Computed values

Crystal  Theory  Energy from the start [eV]
Si: the Si(001) surface with 1 Ge, 1 P and 3 H added, structure faa519  Ours   (PBEsol)  -2.36